{"formula": "cubic Laves phase Pt2Pu", "xc": "PET-OMat-S (machine-learned potential)", "G_Hill [GPa]": 62.37, "VRH Young's modulus [GPa]": 164.1, "elastic stiffness coefficient c11 [GPa]": 217.1, "elastic stiffness coefficient c12 [GPa]": 113.6, "elastic stiffness coefficient c44 [GPa]": 70.61, "Poisson's ratio (Voigt–Reuss–Hill average)": 0.315}
{"formula": "InGa2B3As6", "sg": "P3m1", "xc": "PET-OMat-S (machine-learned potential)", "G_Hill [GPa]": 40.88, "VRH Young's modulus [GPa]": 104.1, "elastic stiffness coefficient c11 [GPa]": 121.8, "elastic stiffness coefficient c12 [GPa]": 32.54, "elastic stiffness coefficient c13 [GPa]": 55.04, "elastic stiffness coefficient c33 [GPa]": 183.7}